First-principles data

According to WC, the (100) surface of AuIn6Bi2 in P2/m (13.4 Å film) (remark: doubtful: it includes the strain energy of another functional's geometry) has an E_surf of 0.5 J m-2.
According to HSE06, Ag5In2Sn2 in P-1 has a DOS within ~0.2 eV of E_F of 0.262 states/eV per atom.
According to HSEsol, the (110) face of CrAl in P4/nmm (12.6 Å thick layer) has a workfunction of 4.7 eV.
At the r2SCAN level, a neutral vacancy on the Ti sublattice (site 2 of 4) in ZrTi₇N₈ in Cmmm (simulation box of 32 atoms) shows a mean radial displacement of the defect's first coordination shell (positive outward) of 0.059 angstrom and a displacement d_max of the most displaced host atom of 0.103 angstrom.